DFT results

formula  symmetry  theory  result
La-Au-Ga-Al compound La2Au4GaAl3  P-4m2  DFT-r2SCAN  plasma energy 4.80 eV; Fermi velocity vF (rms) 5.82 ×10⁵ m/s; λ × ρ0 13.3 ×10⁻¹⁶ Ω m²; smallest intraband plasma frequency 3.33 eV; largest principal plasma frequency 5.39 eV; product of resistivity and electron mean free path along the most favourable axis 10.9 ×10⁻¹⁶ Ω m²
platinum boride (Pt3B)  Imm2  DFT-r2SCAN  plasma energy 6.17 eV; Fermi velocity vF (rms) 6.95 ×10⁵ m/s; λ × ρ0 9.31 ×10⁻¹⁶ Ω m²; smallest intraband plasma frequency 5.73 eV; largest principal plasma frequency 6.58 eV; product of resistivity and electron mean free path along the most favourable axis 8.15 ×10⁻¹⁶ Ω m²
Ag7Te2S2  C2/m  DFT-r2SCAN  plasma energy 2.17 eV; Fermi velocity vF (rms) 3.16 ×10⁵ m/s; λ × ρ0 36.2 ×10⁻¹⁶ Ω m²; smallest intraband plasma frequency 1.50 eV; largest principal plasma frequency 2.97 eV; product of resistivity and electron mean free path along the most favourable axis 22.2 ×10⁻¹⁶ Ω m²
La2Au3Zn6  P-62m  DFT-r2SCAN  plasma energy 3.66 eV; Fermi velocity vF (rms) 4.87 ×10⁵ m/s; λ × ρ0 19.2 ×10⁻¹⁶ Ω m²; smallest intraband plasma frequency 3.11 eV; largest principal plasma frequency 4.56 eV; product of resistivity and electron mean free path along the most favourable axis 12.0 ×10⁻¹⁶ Ω m²
Zr2AsTe2  R-3m  r²SCAN+rVV10  plasma energy 3.63 eV; Fermi velocity vF (rms) 6.30 ×10⁵ m/s; λ × ρ0 24.1 ×10⁻¹⁶ Ω m²; smallest intraband plasma frequency 1.85 eV; largest principal plasma frequency 4.24 eV; product of resistivity and electron mean free path along the most favourable axis 17.6 ×10⁻¹⁶ Ω m²
TiPdAuZn  F-43m  DFT-r2SCAN  plasma energy 4.81 eV; Fermi velocity vF (rms) 4.32 ×10⁵ m/s; λ × ρ0 9.75 ×10⁻¹⁶ Ω m²
Ba2Au3InAl4  P-4m2  DFT-r2SCAN  plasma energy 4.20 eV; Fermi velocity vF (rms) 5.61 ×10⁵ m/s; λ × ρ0 16.6 ×10⁻¹⁶ Ω m²; smallest intraband plasma frequency 2.54 eV; largest principal plasma frequency 4.82 eV; product of resistivity and electron mean free path along the most favourable axis 12.7 ×10⁻¹⁶ Ω m²
lanthanum palladium phosphide (La2Pd6P3)  P-62m  DFT-r2SCAN  plasma energy 2.80 eV; Fermi velocity vF (rms) 3.79 ×10⁵ m/s; λ × ρ0 25.4 ×10⁻¹⁶ Ω m²; smallest intraband plasma frequency 2.65 eV; largest principal plasma frequency 3.09 eV; product of resistivity and electron mean free path along the most favourable axis 20.4 ×10⁻¹⁶ Ω m²